Computed values

Formula & Symmetry & Case & Theory & Result & measured \\
\hline
(10$\bar{1}$0) wurtzite MgO surface & - & thickness t = 17.2 Å & DFT-r2SCAN & calculated energy gap 3.52 eV & bulk MgO (rock salt, Fm-3m): band gap = 7.7 eV \\
ZrTi2N3 & Immm & (001) surface, 9.3 Å film & DFT-PBE & mean nearest-neighbour distance 2.104 Å; z$_{max}$ − z$_{min}$ of the slab's atomic positions 7.726 Å; minimum nearest-neighbour distance 2.033 Å & - \\